Sm3TlC (Pm-3m), electron carriers by HSE06 → highest power factor over relaxation time (300 K) 7.3 ×10¹⁰ W/(m K² s), highest power factor over relaxation time (600 K) 22 ×10¹⁰ W/(m K² s), highest power factor over relaxation time (900 K) 35 ×10¹⁰ W/(m K² s)
HgMoCl5 (P-1) by r²SCAN+U+rVV10 → field gradient Vzz (Hg) -56.5 ×10²¹ V/m², field gradient's asymmetry (Hg) 0.12, quadrupole coupling size (Hg) 529 MHz, highest NQR line (Hg) 265 MHz
TiRuRhGa (F-43m), holes by HSE06 + SOC → Seebeck coefficient at 600 K (doping 1e+18 per cm³) 15 μV/K, Seebeck coefficient at 600 K (doping 1e+19 per cm³) 44 μV/K, Seebeck coefficient at 600 K (doping 1e+20 per cm³) 108 μV/K
RbUS2 (R-3m) by r²SCAN+rVV10 → formation energy -1.76 eV/atom
beta-silver metavanadate (Cm) by r²SCAN + SOC (remark: The holes are so heavy that they may hop rather than move in bands, which the calculation assumes) → undoped Seebeck coefficient (second, 900 K) -64 μV/K
Cmcm ZrSi2(010) on P-43m Cu3VS4(100) by r²SCAN+rVV10 → interface dipole -1.09 eV
SrIrPt (Imma) by r2SCAN → field gradient Vzz (Ir) -16.9 ×10²¹ V/m², field gradient's asymmetry (Ir) 0.03
TlLuTe2 (R-3m) by r²SCAN + SOC (remark: The undoped crystal's own electrons and holes change the coefficient by 10 μV/K or more up to 10¹⁸ per cm³ at 900 K, and the second set's often at heavier doping and lower temperature too. Those values hang on the gap, and on giving electrons and holes the same relaxation time. r2SCAN usually makes a gap too narrow. HSE06 gives these bands a gap of 0.79 eV) → undoped Seebeck coefficient with scattering by density of states (300 K) 1018 μV/K
hafnium titanate (P2/c), Al-for-Ti substitution, in the growth that favours it most by r²SCAN with HSE06 band edges → formation energy with Fermi level in mid gap 0.50 eV
F-43m ZnTe(111)B/R-3m GeSb2Te4(0001) heterointerface by r²SCAN+rVV10 with HSE06 band edges (remark: this method missed its lab check) → valence offset (film less substrate) 0.22 eV, conduction offset (film less substrate) 2.13 eV
Fe4Rh3Pt (Pmma) by r²SCAN + SOC → orbital moments (spins along b, Pt) 0.113 μB, orbital moments (spins along a, Pt) 0.116 μB
Ca2In/CdZnTe2(110) by r²SCAN with HSE06 band edges (remark: this method failed its lab check) → electron barrier 0.09 eV
Ta4AuC3 (P63/mmc), 197Au Mössbauer spectrum by r2SCAN → quadrupole splitting (Au) -4.08 mm/s, field gradient Vzz (Au) -38.5 ×10²¹ V/m², field gradient's asymmetry (Au) 0.00
SrMn2AsN2 (P-1) by r2SCAN → field gradient Vzz (Sr) -9.61 ×10²¹ V/m², field gradient's asymmetry (Sr) 0.55, quadrupole coupling size (Sr) 70.9 MHz, highest NQR line (Sr) 11.5 MHz, field gradient Vzz (As) 6.72 ×10²¹ V/m², field gradient's asymmetry (As) 0.61
Tm2Ti2O7 (Fd-3m), Nb on Ti's site, in the growth that favours it most by r²SCAN with HSE06 band edges (remark: further charges may be stable) → formation energy with Fermi level at valence band top (charge +1) -2.82 eV
Sr4Nb2O9 (P63/m), W-for-Nb substitution, in the growth that favours it most by r²SCAN with HSE06 band edges → formation energy with Fermi level in mid gap -0.51 eV
TaVRhIr (I-4m2) by r2SCAN → quadrupole coupling size (Ir) 22.7 MHz, highest NQR line (Ir) 12.0 MHz
YBO2Se (Cmc21), at 300 K by r2SCAN → frequency below which heat is carried (50%) 82 cm-1
Ta4FeRh (P4/mcc) by r2SCAN → spin wave stiffness 598 meV Å², exchange stiffness 1.9 pJ/m
Au2HfGa (I4/mmm), 197Au Mössbauer spectrum by r2SCAN → quadrupole splitting (Au) -0.09 mm/s, field gradient Vzz (Au) -0.81 ×10²¹ V/m², field gradient's asymmetry (Au) 0.00
Ag2HgGeTe2S2 (C2) by r²SCAN+rVV10 → field gradient Vzz (Ge) -1.76 ×10²¹ V/m², field gradient's asymmetry (Ge) 0.27, quadrupole coupling size (Ge) 8.33 MHz, highest NQR line (Ge) 1.38 MHz
IrZn3 (Pmmn), Mössbauer hyperfine parameters of 193Ir by r2SCAN → quadrupole splitting (Ir) -0.72 mm/s, field gradient Vzz (Ir) -4.52 ×10²¹ V/m², field gradient's asymmetry (Ir) 0.45
CsVOF3 (Pbam), at 300 K by r²SCAN+U → lattice thermal conductivity in 100 nm grains 1.2 W/(m K), lattice thermal diffusivity 0.62 mm²/s, heat capacity weighted anharmonic linewidth percent of frequency 4.7
Sr6TiO8 (Fm-3m), Ti-on-Sr antisite by r²SCAN with HSE06 band edges (remark: further charges may be stable) → transition level below conduction band (+2/+1) 0.89 eV, transition level below conduction band (+1/0) 0.50 eV
Cu(001)/Si3N4(10−10) (α-silicon nitride structure) stack by r²SCAN+rVV10 with HSE06 band edges → electron barrier 4.14 eV
CrHfN2 (I41/amd) by r²SCAN + SOC → magnetic anisotropy constant -0.14 MJ/m³, magnetic anisotropy energy -0.037 meV per magnetic atom
rhombohedral lanthanum aluminate, N-for-O substitution paired with a F-for-O substitution by HSE06 (remark: shallow levels aren't counted) → highest stable charge 5 e, lowest stable charge 0 e
CoNi2 (C2/m) by r²SCAN + SOC → orbital moments (spins along [0.82 0 1], Co) 0.073 μB
BaMgIrSi (P4/nmm), Mössbauer hyperfine parameters of 193Ir by r2SCAN → quadrupole splitting (Ir) 2.05 mm/s, field gradient Vzz (Ir) 13.3 ×10²¹ V/m², field gradient's asymmetry (Ir) 0.00
Ca2NF (Fd-3m), O on F's site, in the growth that favours it most by r²SCAN with HSE06 band edges (remark: further charges may be stable) → formation energy with Fermi level in mid gap 0.22 eV
FeB (I41/amd) by r²SCAN + SOC → orbital moments (spins along c, Fe) 0.027 μB, orbital moments (spins along c, B) -0.003 μB, orbital moments (spins along a, Fe) 0.033 μB, orbital moments (spins along a, B) -0.002 μB
Y2Pt4AuGe3 (P-4m2), Mössbauer hyperfine parameters of 197Au by r2SCAN → quadrupole splitting (Au) -1.66 mm/s, field gradient Vzz (Au) -15.7 ×10²¹ V/m², field gradient's asymmetry (Au) 0.00